First-principles data

Calculations on beta-quartz SiO2 (uniaxially strained by -1.5% along [0001]) with LDA yield an energy relative to the unstrained cell of 0.811 meV/atom and a uniaxial stress, positive in tension of -1.221 GPa.

With PBEsol, we obtain for tetragonal hafnium vanadium sulfide (HfVS4) in P-4m2, tetragonal a net magnetic moment of 0.17 μB per atom.

With PBE+D3(BJ), we obtain for 15R-ZnS in R3m, rhombohedral (remark: doubtful: it includes the strain energy of another functional's geometry) an energy relative to the P63mc (form 1) structure of 0.54 meV/atom.

Calculations on monoclinic ruthenium cobalt nickel silicide (RuCo2NiSi8) in Cm, monoclinic (sheared by +4.5% between the [001] and [010] axes) with r²SCAN (remark: doubtful) yield an energy relative to the unstrained cell of 5.498 meV/atom.